Task: estimate the TASK result for oxygen interstitial near the heterointerface of an amorphous HfO₂ film on amorphous InGaZn₄O₇ (in a-InGaZn₄O₇, 7.1 Å from interface 1, bonded to 1 In, 1 O and 1 Zn for q = 0, to 1 Ga, 1 In and 1 Zn for q = -2) (remark: one site in one model; shallow levels aren't counted; the defect moves or rebonds away from this site).
Answer: equilibrium charge state for E_F = E_VBM of a-InGaZn₄O₇ 0.00 e and stable charge state at the CBM of amorphous InGaZn₄O₇ -2 e